Computed values

scission of surface-bound RuCl(CO)2 into surface-bound RuCl(CO) and CO on the Al/Ru termination of RuAl(110) by rev-vdW-DF2 => r(Ru···C) of the scissile bond in the transition structure 2.32 Å, magnitude of the imaginary frequency at the transition state in the rigid-slab approximation 174 cm-1, q_Bader(ads) at the TS -1.91 e, ΔZPE‡ (forward) -0.01 eV
RuCl2(CO)3* + O* → RuCl2(CO)2* + CO2* over Ru(0001) at an O precoverage of 10.1 per nm², 1.59 nm² cell by rev-vdW-DF2 (remark: the barrier may be too high, as the path starts above the reactants' lowest state; the barrier may be too low, as DFT didn't follow the whole path; a lower path may have been missed; DFT didn't follow the whole path) => r(Ru···C) of the scissile bond in the transition structure 1.91 Å, forming C-O bond distance at the TS 1.79 Å, magnitude of the imaginary frequency at the transition state in the rigid-slab approximation 343 cm-1, q_Bader(ads) at the TS -0.76 e, ΔZPE‡ (forward) -0.04 eV